First-principles data

Calculations on an O atom (bonded to 1 Ga and 3 Zn; 3.10 Å from the defect) at an O vacancy holding one H (charge -1; as H on metal; the missing O was bonded to 2 Ga and 1 Zn; nearest metals Ga at 1.6 Å, Zn at 1.7 Å, Ga at 2.1 Å, Ga at 3.1 Å and Zn at 3.5 Å) in non-crystalline InGaZnO$_4$ formed by cooling at 3 kelvin per picosecond with DFT (r2SCAN) (remark: such values missed their lab check; a learned potential made the glass; it may ionize in a larger cell; metals trap two of the electrons, and in HSE06 such forms are almost never as stable as charge +1; the sign means little, as η is near 1) yield a ¹⁷O C_Q of 1.83 MHz and a η (EFG) of 0.90.